Computed values

Al3 Hf1 in I4/mmm, unsupported (001) film with a thickness of 2.88 nm, made, Al3Ti-type (D022), 13 atomic planes, Al-terminated top and bottom / r2SCAN / optimized spacing between layers 1 and 2, counted from the top surface: 2.130 Å / optimized spacing between layers 2 and 3, counted from the top surface: 2.157 Å / optimized spacing between layers 3 and 4, counted from the top surface: 2.230 Å
tantalum mononitride in P-6m2, unsupported (0001) film with a thickness of 0.72 nm, made, ordered array of 6.7 hydrogen adatoms per nm² on the upper face of 5 atomic layers ending in tantalum on both sides / r2SCAN (remark: magnetic here, unlike the bulk, perhaps spuriously; not relaxed again in its lowest spin state) / optimized spacing between layers 1 and 2, counted from the top surface: 1.451 Å / optimized spacing between layers 2 and 3, counted from the top surface: 1.439 Å / optimized spacing between layers 3 and 4, counted from the top surface: 1.414 Å
cobalt metal in Fm-3m, unsupported (110) film with a thickness of 1.84 nm, made, 15-layer slab / PBEsol / optimized spacing between layers 1 and 2, counted from the top surface: 1.063 Å / optimized spacing between layers 2 and 3, counted from the top surface: 1.270 Å / optimized spacing between layers 3 and 4, counted from the top surface: 1.219 Å
tantalum disilicide in P6_222, unsupported (0001) film with a thickness of 2.4 nm, made, 11-layer slab / r2SCAN / optimized spacing between layers 1 and 2, counted from the top surface: 2.208 Å / optimized spacing between layers 2 and 3, counted from the top surface: 2.192 Å / optimized spacing between layers 3 and 4, counted from the top surface: 2.189 Å
niobium monophosphide in I4_1md, unsupported (100) film with a thickness of 0.67 nm, made, 4 atomic layers thick, top surface covered by an ordered hydrogen overlayer at 2.6 atoms nm⁻² / r2SCAN / optimized spacing between layers 1 and 2, counted from the top surface: 1.555 Å / optimized spacing between layers 2 and 3, counted from the top surface: 1.742 Å / optimized spacing between layers 3 and 4, counted from the top surface: 1.552 Å
dinickel silicide in Pnma, unsupported (010) film with a thickness of 0.74 nm, made, 4-layer slab / r2SCAN / optimized spacing between layers 1 and 2, counted from the top surface: 1.838 Å / optimized spacing between layers 2 and 3, counted from the top surface: 1.832 Å / optimized spacing between layers 3 and 4, counted from the top surface: 1.838 Å
gold in Fm-3m, unsupported (111) film with a thickness of 1.19 nm, made, 5 atomic layers thick, top surface covered by an ordered oxygen overlayer at 6.8 atoms nm⁻² / r2SCAN (remark: partly reconstructed from the ideal cut; the adsorbed layer is unstable against desorbing as molecules) / optimized spacing between layers 1 and 2, counted from the top surface: 2.648 Å / optimized spacing between layers 2 and 3, counted from the top surface: 2.389 Å / optimized spacing between layers 3 and 4, counted from the top surface: 2.368 Å